Computed values

CdCu2S3SiTe (space group No. 8) | r2SCAN | stiffness coefficient c46: -1.6 GPa
TiMnIrGe (titanium manganese iridium germanide) (space group No. 216) | r2SCAN | stiffness coefficient c11: 396 GPa | stiffness coefficient c12: 162 GPa | stiffness coefficient c44: 119 GPa
GaLaOSe2 (space group No. 29) | r2SCAN | stiffness coefficient c11: 109 GPa | stiffness coefficient c12: 38.0 GPa | stiffness coefficient c13: 20.0 GPa | stiffness coefficient c22: 80.7 GPa | stiffness coefficient c23: 36.7 GPa | stiffness coefficient c33: 127 GPa
magnesium gallium oxide (MgGa2O4) (space group No. 160) | r2SCAN | stiffness coefficient c11: 337 GPa | stiffness coefficient c12: 132 GPa | stiffness coefficient c13: 104 GPa | stiffness coefficient c33: 333 GPa | stiffness coefficient c44: 76.7 GPa | stiffness coefficient c14: 30.8 GPa
caesium dihydrogen arsenate (CsH2AsO4) (space group No. 43) | r2SCAN | stiffness coefficient c11: 30.7 GPa | stiffness coefficient c12: 26.5 GPa | stiffness coefficient c13: 13.3 GPa | stiffness coefficient c22: 31.6 GPa | stiffness coefficient c23: 13.4 GPa | stiffness coefficient c33: 42.9 GPa
As3In4P (space group No. 25) | r2SCAN+rVV10 and r2SCAN | stiffness coefficient c44: 40.0 GPa | stiffness coefficient c55: 40.0 GPa | stiffness coefficient c66: 19.2 GPa
La13Gd3O24 (lanthanum gadolinium oxide) (space group No. 5) | r2SCAN and HSE06 | stiffness coefficient c46: 0.5 GPa
Ca4Sb2S (space group I-42d) | r2SCAN+rVV10 and r2SCAN | stiffness coefficient c11: 85.7 GPa | stiffness coefficient c12: 31.0 GPa | stiffness coefficient c13: 18.7 GPa | stiffness coefficient c33: 69.5 GPa | stiffness coefficient c44: 13.5 GPa | stiffness coefficient c66: 23.2 GPa